Calculated properties

compound, space group, system, functional, remark, result
B2 RhFe, -, "(110) face, 6.3 Å slab", r2SCAN, -, mean density of states in a window of roughly ±0.2 eV centred on E_F 0.546 states/eV per atom; electron spin polarization in an energy window around E_F -67.71 %; largest on-site spin moment 3.404 μB
ZnFe2LiAs2, Pmma, "(110) face, 7.7 Å slab", PBEsol, doubtful, mean density of states in a window of roughly ±0.2 eV centred on E_F 0.774 states/eV per atom
NiCoGeSi, P2_1, "(100) face, 4.5 Å slab", PBEsol, -, mean density of states in a window of roughly ±0.2 eV centred on E_F 0.621 states/eV per atom
CuSnO2, P4mm, -, LDA, doubtful, mean density of states in a window of roughly ±0.2 eV centred on E_F 0.410 states/eV per atom
CoP, -, "thin film exposing the (001) face, approx. thickness 11 Å, B instead of the outermost P", optB88-vdW, -, mean density of states in a window of roughly ±0.2 eV centred on E_F 0.535 states/eV per atom
TiAu2, I4/mmm, "(001) surface, 8.5 Å film", PBEsol, -, mean density of states in a window of roughly ±0.2 eV centred on E_F 1.123 states/eV per atom; electron spin polarization in an energy window around E_F 11.63 %; largest on-site spin moment 0.117 μB
D1a Ni4W, -, "(110) face, 12.0 Å slab", revPBE, -, mean density of states in a window of roughly ±0.2 eV centred on E_F 0.984 states/eV per atom
IrBa2O4, I4/mmm, -, LDA, -, mean density of states in a window of roughly ±0.2 eV centred on E_F 0.490 states/eV per atom
C40 VSi2, P6_422, "(0001) face, 4.2 Å slab", r2SCAN, -, mean density of states in a window of roughly ±0.2 eV centred on E_F 0.728 states/eV per atom
CuPt-ordered InAs0.5Sb0.5, R3m, -, PBE+D3(BJ), doubtful, mean density of states in a window of roughly ±0.2 eV centred on E_F 0.024 states/eV per atom
2H-TaS2, -, -, r2SCAN, -, mean density of states in a window of roughly ±0.2 eV centred on E_F 0.722 states/eV per atom
TiZr2N3, P-3m1, -, PBE, -, mean density of states in a window of roughly ±0.2 eV centred on E_F 0.335 states/eV per atom
Ni2GeNb, Pmmn, "(100) face, 8.0 Å slab", PBEsol, -, mean density of states in a window of roughly ±0.2 eV centred on E_F 1.030 states/eV per atom
Mo2WNb, Cmmm, "(010) face, 4.5 Å slab", PBEsol, -, mean density of states in a window of roughly ±0.2 eV centred on E_F 0.935 states/eV per atom
MoWGeSi3, Amm2, -, PBEsol, doubtful, mean density of states in a window of roughly ±0.2 eV centred on E_F 0.106 states/eV per atom
Pd2Ni5, C2/m, "(100) surface, 8.3 Å film", revPBE, -, mean density of states in a window of roughly ±0.2 eV centred on E_F 1.628 states/eV per atom; electron spin polarization in an energy window around E_F -79.10 %; largest on-site spin moment 0.814 μB
CrTiP, P-62m, "(10-10) face, 11.1 Å slab", r2SCAN, doubtful, mean density of states in a window of roughly ±0.2 eV centred on E_F 0.708 states/eV per atom
tetragonal rutile VO2, -, -, AM05, -, mean density of states in a window of roughly ±0.2 eV centred on E_F 0.528 states/eV per atom; electron spin polarization in an energy window around E_F 76.00 %; largest on-site spin moment 0.991 μB
NiBe3, I4/mmm, -, PBE, -, mean density of states in a window of roughly ±0.2 eV centred on E_F 0.249 states/eV per atom; avg. Fermi velocity v_F 6.765 10⁵ m/s
Al3CuLa, I4mm, "(100) face, 6.5 Å slab", PBE+D3(BJ), -, mean density of states in a window of roughly ±0.2 eV centred on E_F 0.615 states/eV per atom
Hf5C2N3, I4/mmm, "(110) face, 4.5 Å slab", PBE, -, mean density of states in a window of roughly ±0.2 eV centred on E_F 0.372 states/eV per atom
TiHfSiGe, Pm, -, LDA, -, mean density of states in a window of roughly ±0.2 eV centred on E_F 0.337 states/eV per atom
ZrTe2, P-3m1, "sheet, 3 layers", LDA+SOC, -, mean density of states in a window of roughly ±0.2 eV centred on E_F 0.361 states/eV per atom
Pt6STe5, Cm, "(010) face, 11.7 Å slab", PBEsol, -, mean density of states in a window of roughly ±0.2 eV centred on E_F 0.361 states/eV per atom